[r²SCAN+rVV10] Au1 Cl3 Rb1 (P4₂/mnm): density = 4.62 g/cm^3, formation energy ΔEcp relative to the most competing phases = 6 meV atom⁻¹, cohesive energy = 2.97 eV atom⁻¹
[r²SCAN+rVV10] Cs3CdBr5 (I4/mcm): density = 4.29 g/cm^3, formation energy ΔEcp relative to the most competing phases = 10 meV atom⁻¹, cohesive energy = 2.95 eV atom⁻¹
[PBE] Cl3 Cs1 Eu1 (Pnma): density = 3.62 g/cm^3, formation energy ΔEcp relative to the most competing phases = -17 meV atom⁻¹, cohesive energy = 3.68 eV atom⁻¹
[PBE] CrSeBr (I41md): density = 4.86 g/cm^3, formation energy ΔEcp relative to the most competing phases = 17 meV atom⁻¹, cohesive energy = 3.35 eV atom⁻¹